First-principles data

[rev-vdW-DF2] Al(CH3CH(CH2)CH3)2(hfac) adsorbed on Al/Cu-terminated η2-CuAl(001) (axes b < c < a), hfac: hexafluoroacetylacetonate: d_max(C-F) within the adsorbate = 1.37 Å